{"compound": "chalcopyrite As2BeSi", "space_group": "I-42d", "method": "derived from HSE06 and from an estimate of the branch point (r2SCAN+rVV10)", "shifted branch-point energy relative to the valence band maximum [eV]": 0.38}